Simulation summary

According to PBE+U, Mn3 Ni1 O8 Sn2 (#74) has a ΔH_f of -1.9 eV atom⁻¹. At the DFT (r2SCAN) level, O1 Rb1 (#194) shows a ΔH_f of -1.1 eV atom⁻¹. Experimentally, Rb2O2 (Immm) has a formation enthalpy of -472 kJ/mol, or -1.223 eV/atom (298 K). At the DFT-PBEsol level, ordered In0.4Al0.6P0.4As0.6 (#44) shows a ΔH_f of -0.4 eV atom⁻¹. According to SCAN, Al1 In2 N7 Sc4 (#44) (remark: doubtful: it includes the strain energy of another functional's geometry) has a ΔH_f of -1.4 eV atom⁻¹. At the SevenNet-0 (machine-learned potential) level, Br6 K3 P1 (#225) shows a ΔH_f of -1.2 eV atom⁻¹. According to WC, C1 Ge1 Pb2 (#160) has a ΔH_f of 1.0 eV atom⁻¹. At the DFT-PBEsol level, Er1 Ni4 Re1 (#216) (remark: doubtful) shows a ΔH_f of 0.0 eV atom⁻¹. At the DFT-PBE level, O3 Pb1 Ru1 (#221) shows a ΔH_f of -0.9 eV atom⁻¹.